Computed values

[GGA-PBEsol] AlGaNP (Pm): density of states N(E) averaged over approximately E_F ± 0.2 eV = 0.079 states/eV per atom
[DFT-LDA] Cu3Co2 (R-3m), under biaxial strain of +1.5% in the (0001) plane: density of states N(E) averaged over approximately E_F ± 0.2 eV = 0.980 states/eV per atom, spin polarization near the Fermi level = -61.04 %, highest spin magnetic moment among all atomic sites = 1.454 μB
[r2SCAN meta-GGA] CuAu (P4/mmm), constrained to the NiCu lattice: density of states N(E) averaged over approximately E_F ± 0.2 eV = 0.194 states/eV per atom, mean Fermi velocity ⟨v_F⟩ = 12.99 10⁵ m/s
[DFT-LDA] Ga2AsBi (P-4m2): density of states N(E) averaged over approximately E_F ± 0.2 eV = 0.402 states/eV per atom, mean Fermi velocity ⟨v_F⟩ = 10.36 10⁵ m/s
[optB88-vdW] SbTe4 (P4/mcc) (remark: doubtful): density of states N(E) averaged over approximately E_F ± 0.2 eV = 0.475 states/eV per atom
[PBE+D3] AgCuSnSe3 (Cm), +1.5% uniaxial strain along [100] (remark: doubtful): density of states N(E) averaged over approximately E_F ± 0.2 eV = 0.103 states/eV per atom
[GGA-PBEsol] CuGaInO4 (R3m): density of states N(E) averaged over approximately E_F ± 0.2 eV = 0.334 states/eV per atom, spin polarization near the Fermi level = -84.08 %, highest spin magnetic moment among all atomic sites = 0.594 μB
[GGA-PBEsol] Hf3P2S3 (P-62m), under uniaxial strain of +2.4% in the [11-20] direction: density of states N(E) averaged over approximately E_F ± 0.2 eV = 0.144 states/eV per atom, strain energy per atom = 6.420 meV per atom, σ_uniaxial (tensile > 0) = 4.597 GPa
[r2SCAN meta-GGA] VWSSe3 (P3m1), constrained to the WMoSSe3 lattice: density of states N(E) averaged over approximately E_F ± 0.2 eV = 0.071 states/eV per atom, spin polarization near the Fermi level = -45.78 %, highest spin magnetic moment among all atomic sites = 1.076 μB
[GGA-PBEsol] Ti3TaSi4 (Pmmm), -3.6% uniaxial strain along [001], other dimensions held: density of states N(E) averaged over approximately E_F ± 0.2 eV = 0.578 states/eV per atom, strain energy per atom = 17.06 meV per atom, σ_uniaxial (tensile > 0) = -10.58 GPa
[r2SCAN meta-GGA] TiSTe (P-6m2): density of states N(E) averaged over approximately E_F ± 0.2 eV = 0.617 states/eV per atom, spin polarization near the Fermi level = 31.95 %, highest spin magnetic moment among all atomic sites = 0.162 μB
[DFT-LDA] Ba2TiMoO6 (Fm-3m): density of states N(E) averaged over approximately E_F ± 0.2 eV = 0.309 states/eV per atom